Computed values

crystal; space group; theory; DOS near EF (about ±0.4 eV) [states/eV per atom]
B20 nickel monosilicide; P2₁3; optB88-vdW; 0.358